We ran r2SCAN on interstitial H (charge +1) in amorphous InGaZnO4 of low density (5.53 g/cm³) (remark: not checked against measurements; a learned potential made the glass; without the cell's charged background, about 0.2 eV higher per unit of positive charge; with the core hole its sign may differ; some sites aren't minima in HSE06; some sites include a lasting rearrangement of the glass) and found that its site-averaged initial-state chemical shift of the O 1s binding energy (mean for O up to 4 Å from the defect, OH groups excluded, relative to their own defect-free values, 32 defect sites) is 0.09 eV, its initial-state O 1s core-level shift (CLS) in binding energy, averaged over non-OH O within a 4 Å radius of the defect versus the same atoms in the pristine host, lowest among 32 defect sites is -0.15 eV and its initial-state O 1s core-electron binding energy shift (ΔCEBE) from the same atoms in the defect-free host, averaged over non-hydroxyl O within 4 Å of the defect, maximum of 32 sites sampled is 0.21 eV.